| crystal | system | theory | remark | total EI cross section (10 eV) [Å²] | total EI cross section (12 eV) [Å²] | total EI cross section (15 eV) [Å²] | total EI cross section (20 eV) [Å²] | total EI cross section (30 eV) [Å²] | total EI cross section (50 eV) [Å²] |
|---|---|---|---|---|---|---|---|---|---|
| gaseous AuMe(PH3) | name: methyl(phosphine)gold | binary-encounter-Bethe (BEB) theory on Hartree-Fock orbitals with an ωB97M-V threshold | not checked against measurements; Hartree-Fock's electronic state may differ from DFT's | 0.273 | 0.799 | 2.34 | 5.47 | 9.74 | 13.1 |
| gaseous ScH2(NH2) | name: amidodihydridoscandium | binary-encounter-Bethe (BEB) theory on Hartree-Fock orbitals with an ωB97M-V threshold | not checked against measurements; Hartree-Fock's electronic state may differ from DFT's | 0.0748 | 0.715 | 1.98 | 3.82 | 5.94 | 7.32 |
| gaseous TeH(NEtMe) | name: (ethylmethylamido)hydridotellurium | binary-encounter-Bethe (BEB) theory on Hartree-Fock orbitals with an ωB97M-V threshold | not checked against measurements | 0.585 | 1.52 | 3.25 | 6.66 | 11.5 | 15.1 |
| gaseous Ti(NCO)(OMe)3 | name: (isocyanato)trimethoxotitanium | binary-encounter-Bethe (BEB) theory on Hartree-Fock orbitals with an ωB97M-V threshold | not checked against measurements; Hartree-Fock's electronic state may differ from DFT's | 0.000645 | 0.396 | 1.68 | 4.96 | 11.2 | 17.2 |
| gaseous GeCpCl3 | name: trichloro(cyclopentadienyl)germane | binary-encounter-Bethe (BEB) theory on Hartree-Fock orbitals with an ωB97M-V threshold | not checked against measurements | 0.207 | 0.699 | 2.65 | 7.59 | 14.7 | 20.7 |
| gaseous PMe3 | name: trimethylphosphine | binary-encounter-Bethe (BEB) theory on Hartree-Fock orbitals with an ωB97M-V threshold | not checked against measurements | 0.384 | 0.884 | 1.98 | 4.82 | 8.90 | 12.1 |
| gaseous AsH2(tBu) | name: (tert-butyl)arsine | binary-encounter-Bethe (BEB) theory on Hartree-Fock orbitals with an ωB97M-V threshold | not checked against measurements | 0.212 | 0.747 | 2.22 | 5.70 | 10.7 | 14.6 |
| gaseous BMe2(NEtMe) | name: (ethylmethylamino)dimethylborane | binary-encounter-Bethe (BEB) theory on Hartree-Fock orbitals with an ωB97M-V threshold | not checked against measurements | 0.179 | 0.525 | 1.73 | 5.67 | 11.6 | 16.7 |